First-principles data

## Pd8Zr3La3 (R3)
PET-OMAD-S (machine-learned potential) results
incompressibility: 94 GPa

## TiRb2BrCl5 (I4mm), +2.25% uniaxial deformation along [110], cell otherwise fixed
HSE06 results
average nearest-neighbor distance: 2.646 Å
smallest first-neighbour distance of titanium: 2.330 Å
longest center-to-vertex distance in the Ti coordination polyhedron: 2.532 Å

## C28H16N2 (C2/c), pressurized to 4.5 GPa
LDA results
theoretical minimum vertical band gap: 1.370 eV

## AlZnMg2 (Amm2)
r2SCAN+D4 results
remark: doubtful: it includes the strain energy of another functional's geometry
enthalpy of formation: -0.02 eV per atom

## Ag3POSe3 (Cm)
PBEsol results
V/N: 22.0 Å³ per atom

## ZrHfN2 (P-6m2), initialized in the P3m1 phase
vdW-DF2 results
remark: doubtful
⟨vF⟩: 4.579 10⁵ m/s

## NbCaS3 (Pm-3m)
rMS-RPBEl results
V/N: 22.5 Å³ per atom

## Pt4W (I4/m)
PET-OMAD-S (machine-learned potential) results
incompressibility: 280 GPa

## Cr10WRe (P-1)
BEEF-vdW results
electronic density of states near the Fermi level (within about 0.4 eV): 0.900 states/eV per atom

## C4H6Se2 (P2_1/c)
HSE06+D3 results
theoretical minimum vertical band gap: 2.211 eV

## MgHg3S2Se2 (R-3m), on the lattice of MgPb3S2Se2
HSE06 results
theoretical VBM–CBM gap: 0.00 eV

## tungsten diselenide (WSe2) (P-6m2)
rev-vdW-DF2 results
electron effective mass m*: 0.58 m_0